Calculated properties

zinc-blende GaAs (F-43m), Te on As's site next to interstitial H by HSE06 => trap level Et − Ev (+2/0) 0.32 eV, trap depth Ec − Et (+2/0) 1.03 eV
In7Pt3 (Im-3m), (100) facet, top layer half a layer of In, then PtIn4 by r2SCAN => surface energy σ 1.17 J m⁻²
silver fluoride (P63/mmc), (0001) facet, top layer half a layer of F, then Ag, from the bulk band edges by r2SCAN => valence band maximum below the vacuum level 7.29 eV
Cd2Cu2Ba2S5 (C2/m), S vacancy defect, 2a (0, 0, 0) by r²SCAN with HSE06 band edges (remark: further charges may be stable) => unpaired electron count at charge +2 0.00, unpaired electron count at charge 0 0.00, unpaired electron count at charge -1 1